When Ba₃OsP₆Rh₃Ru₂ in F222 is calculated with r2SCAN meta-GGA, the mean interatomic distance between osmium and its 4 nearest neighbouring atoms is 2.323 Å.